Computed values

According to LDA, Nb$_{3}$IrRu$_{2}$ [P4/mmm, #123] has a formation energy of -0.27 eV/atom. At the TPSS level, CaYSn$_{2}$ [Amm2, #38] shows a formation energy of -0.75 eV/atom. At the PET-OMat-S (machine-learned potential) level, V$_{4}$IrAu [P4/mmm, #123] shows a formation energy of -0.13 eV/atom. According to PBEsol, Ga$_{7}$P$_{4}$As$_{2}$Sb [R3m, #160] has a formation energy of -0.30 eV/atom.